First-principles data

A barium dopant on a hafnium site paired with a lutetium dopant on a hafnium site in baddeleyite-type HfO₂ was studied in PBE0 (remark: the host may rearrange around Ba_Hf–Lu_Hf(-1); the host may rearrange around Ba_Hf(0)), where its binding energy (positive if they attract) (Ba_Hf(0) + Lu_Hf(-1) → Ba_Hf–Lu_Hf(-1)) equals 0.31 eV.